Computed values

When Mg1 O6 Sn2 W1 in R3m, rhombohedral is calculated with r2SCAN meta-GGA, the electron band mass is 1.96 m₀.

We ran r2SCAN+rVV10 on Sn5S2Br6 in C2/m and found that its electron band mass is 0.51 m₀.

When Li5AgAs2 in Pmmn is calculated with r2SCAN meta-GGA, the electron band mass is 0.27 m₀.

We ran r2SCAN+rVV10 on As2 Ge3 S3 in Pmn2<sub>1</sub>, orthorhombic and found that its electron band mass is 0.32 m₀.

When Ag1 Cu1 I2 in I-42d, tetragonal is calculated with r2SCAN+D4, the electron band mass is 0.20 m₀.

When rhombohedral bismuth iodide is calculated with r2SCAN+rVV10, the electron band mass is 0.83 m₀.

We ran r2SCAN+D4 on BiSI (bismuth sulfide iodide) in Pmmn, orthorhombic and found that its electron band mass is 0.23 m₀.

We ran r2SCAN meta-GGA on Ag1 K1 Te2 in P4/mbm, tetragonal and found that its electron band mass is 0.57 m₀.